Calculated properties

Compound  Symmetry  Method  Formation energy [eV per atom]  expt.
MnCuSn4  #124  r2SCAN meta-GGA  0.10  -
LiMgTi2TaC2O3  #160  r2SCAN meta-GGA  -2.05  -
strontium diiodide  #136  HSE06 hybrid DFT  -1.88  SrI2 (Pbca): formation enthalpy -563.1 kJ/mol (298 K)
(Se4)(SO3F)2  #2  HSE06+D3  -1.01  -
Ti2FeNiSb2  #122  LAK  -0.40  -
Co3NiB4  Pm  r2SCAN meta-GGA  -0.28  -
La4Ti2W7O27  #147  r2SCAN meta-GGA  -2.81  -
Sc4Hf3Ge2N10  #164  r2SCAN meta-GGA  -1.60  -
HgGeSe3  #17  r²SCAN+rVV10  -0.27  -
ordered AlSb0.5As0.5  #115  r²SCAN+rVV10  -0.39  -
PbPtS  P213  r²SCAN+rVV10  -0.46  -
Mn6Ti5Ge7O30  #2  r²SCAN+U  -2.38  -
NiRuAl2  #123  r2SCAN meta-GGA  -0.78  -
BAsO3  #19  r2SCAN meta-GGA  -1.86  -
GaAl2Si4As3  #160  r²SCAN+rVV10  -0.29  -
Cs16NaLi7Ta8O32  P1  r²SCANh  -2.48  -
tin(IV) oxide  #61  r2SCAN meta-GGA  -1.81  SnO2 (tetragonal, P42/mnm): formation enthalpy -581 kJ/mol (293 K)
BaMgAs2  #44  r2SCAN meta-GGA  -1.05  -
Bi3ZnGe3As5O24  #143  HSE06 hybrid DFT  -1.39  -
gold  #213  r2SCAN meta-GGA  0.07  -
Mg3InGaTe4  #119  r²SCAN+rVV10  -0.74  -
CoSnTa2O8  #15  r²SCAN+U  -2.60  -
SrCdOS  #186  r2SCAN meta-GGA  -1.91  -
Al5Pb2Te2  #83  r²SCAN+rVV10  -0.04  -